Within DFT (LDA), ordered RuGe0.125Si0.875 (P4/mmm, No. 123) is found to have a N(E) within ~0.4 eV of EF of 0.176 states/eV per atom.

Ge1 Ni1 Os1 Si3 Y2 (Pm, No. 6) was studied in DFT-HSE06, where its V/N equals 17.4 Å3/atom.